First-principles data

rev-vdW-DF2 run on CCCCC on Al/Ni-terminated NiAl(110) (remark: this method missed its lab check) finished: E_form using CH4 gas and H2 gas as references = 9.68 eV
PBEsol on r2SCAN+rVV10 geometries run on tetragonal BaTiO3(001) thin film (space group P4mm) with iron (001) top and bottom electrodes shorted together, thickness 17 cation planes, terminated by TiO2, body-centered cubic iron strained to match the ferroelectric, abrupt junctions, single-domain state (remark: not checked against measurements; carriers spilled into the film in r2SCAN+rVV10, so barriers and fields reflect a pinned band edge, not the interface) finished: Ez in the film (+z along the out-of-plane polarization) = -0.9 MV/cm
HSE06 on r2SCAN geometries run on low-density amorphous structure of InGaZnO4 at 5.53 grams per cubic centimetre, In atom (bonded to 6 O; 2.72 Å from the defect) at interstitial H (charge +1; as a hydroxyl; nearest metals Zn at 2.4 Å, In at 2.6 Å, In at 2.7 Å, Ga at 2.9 Å and In at 3.4 Å) (remark: such values missed their lab check, which had only other elements; a learned potential made the glass; includes a lasting rearrangement of the glass) finished: ¹¹⁵In nuclear quadrupole coupling constant (C_Q) = 315 MHz
rev-vdW-DF2 run on NH2NH adsorbed on Ru(0001) precovered with 1.3 (EtCp) per nm², 1.59 nm² cell finished: net Bader charge of the adsorbate = -0.30 e, ΔWF on adsorption = -0.42 eV, maximum harmonic vibrational wavenumber of the adsorbate = 3349 cm^-1